{"compound": "Pt₂GeSi", "space_group": "Cm", "method": "HSE", "calculated bandgap [eV]": 0.00}
{"compound": "YNi₃Cu₂", "space_group": "P6/mmm", "system": "biaxially strained by +1.5% in the (0001) plane, cell otherwise fixed", "method": "r²SCAN", "calculated bandgap [eV]": 0.00}
{"compound": "CsKSe", "space_group": "P4/nmm", "system": "at the lattice parameters of CsKS", "method": "HSE", "calculated bandgap [eV]": 3.25}
{"compound": "B₅N₃P₂", "space_group": "Imm2", "method": "GFN1-xTB (tight binding)", "calculated bandgap [eV]": 1.81}
{"compound": "kesterite-type Cu₂ZnGeTe₄", "system": "uniaxial [100] strain of -2%", "method": "HISS+SOC", "calculated bandgap [eV]": 0.74}
{"compound": "TaNi", "space_group": "P2₁/m", "method": "DFT-LDA", "calculated bandgap [eV]": 0.00}
{"compound": "B3 BeSe", "system": "+0.8% equibiaxial strain in (110)", "lab value": "unstrained BeSe (adamantine, F-43m): band gap 4.3 eV (300 K)", "method": "DD-RSH-CAM", "calculated bandgap [eV]": 3.89}
{"compound": "NbB₂", "space_group": "Pmmn", "system": "at the lattice parameters of WB₂", "lab value": "unstrained NbB2 (AlB2 type, P6/mmm): band gap 0 eV (a metal, no gap)", "method": "HSE", "calculated bandgap [eV]": 0.00}
{"compound": "trigonal BaSi2", "space_group": "P-3m1", "system": "-1.5% biaxial strain in the (0001) plane", "lab value": "unstrained BaSi2 (orthorhombic BaSi2 type, Pnma): band gap 1.3 eV (300 K, indirect)", "method": "HSE", "calculated bandgap [eV]": 0.00}
{"compound": "NaCaAs", "space_group": "F-43m", "method": "r2SCANh", "calculated bandgap [eV]": 2.60}
{"compound": "RbKMgH4", "space_group": "I4mm", "system": "at 5 GPa", "method": "PBE0", "calculated bandgap [eV]": 5.47}
{"compound": "GeO2", "space_group": "Pna21", "system": "+1% uniaxial strain along [100]", "lab value": "unstrained GeO2 (rutile, P42/mnm): band gap 4.68 eV", "method": "r2SCAN+rVV10", "calculated bandgap [eV]": 4.33}
{"compound": "BaRu₂S₄O₂", "space_group": "C2", "method": "HSE", "remark": "doubtful", "calculated bandgap [eV]": 0.54}
{"compound": "ZrRh₃", "space_group": "R-3m", "method": "r2SCAN+SOC", "calculated bandgap [eV]": 0.00}
{"compound": "ZrSnSe4", "space_group": "P-1", "method": "DFT-LDA", "calculated bandgap [eV]": 0.00}
{"compound": "TaTiRu₆", "space_group": "P4/mmm", "method": "HSE", "calculated bandgap [eV]": 0.00}
{"compound": "ZrSnO₄", "space_group": "Cmmm", "system": "P = 4 GPa", "method": "HSE", "calculated bandgap [eV]": 4.09}
{"compound": "Heusler FeCo2Ge", "space_group": "Fm-3m", "system": "+2.4% uniaxial strain along [110], other dimensions held", "method": "WC", "calculated bandgap [eV]": 0.00}
{"compound": "Be₂F₃I", "space_group": "Cm", "method": "r2SCAN+D3(BJ)", "calculated bandgap [eV]": 5.56}
{"compound": "AuGaS2", "space_group": "I-42m", "method": "RS-DDH", "calculated bandgap [eV]": 3.03}
{"compound": "InGa₅AlAs₇", "space_group": "R3m", "method": "HSE", "calculated bandgap [eV]": 1.01}
{"compound": "beta-MoGe2", "space_group": "I4/mmm", "system": "+3% shear strain between [001] and [100]", "lab value": "unstrained MoGe2 (phase not stated): band gap 0 eV (metallic, no gap)", "method": "HSE12", "calculated bandgap [eV]": 0.00}
{"compound": "Sr₂Ag₂PAs", "space_group": "P-6m2", "system": "P = 3 GPa", "method": "r²SCAN", "calculated bandgap [eV]": 0.49}
{"compound": "AlB2-type ScB₂", "system": "ε = +3% along [0001], all other strain components zero", "lab value": "unstrained ScB2 (P6/mmm): band gap 0 eV (a metal, no gap)", "method": "HSE", "calculated bandgap [eV]": 0.00}